- zero-bias junction of FE Hf0.5Zr0.5O2(001) (Pca2_1) with Ti-terminated TiN(111) on both sides, 8 cation planes thick, ordered alloy, rock-salt TiN strained to fit the film, abrupt single-domain model, polarization counted from cubic fluorite, with Ta in place of the metal of the electrode's first plane at its top interface, polarized toward the top interface, at the interface that the polarization points toward: r²SCAN+rVV10 (remark: not checked against measurements) areal number density of film O to electrode Ta contacts 12.6 per nm², closest O(film)···Ta(electrode) contact 2.08 angstrom, average O(film)–Ta(electrode) contact distance 2.17 angstrom, areal number density of film Hf to electrode Ta contacts 15.1 per nm², closest Hf(film)···Ta(electrode) contact 2.87 angstrom, average Hf(film)–Ta(electrode) contact distance 3.38 angstrom
- t-Hf0.5Zr0.5O2(100) (space group P42/nmc) between Ta-terminated TaN(111) electrodes in short circuit, 8 cation planes thick, ordered alloy, clamped to the polar phase's lattice, pseudocubic indices, fourfold axis in the plane along the polar phase's long axis, rock-salt TaN strained to fit the film, abrupt single-domain model, at the narrower of its two interfaces: r²SCAN+rVV10 (remark: not checked against measurements; some inner layers became distorted; an electrode reconstructed; the film reconstructed here) areal number density of film O to electrode Ta contacts 22.7 per nm², closest O(film)···Ta(electrode) contact 2.12 angstrom, average O(film)–Ta(electrode) contact distance 2.20 angstrom, areal number density of film Zr to electrode N contacts 1.3 per nm², closest Zr(film)···N(electrode) contact 2.25 angstrom, average Zr(film)–N(electrode) contact distance 2.25 angstrom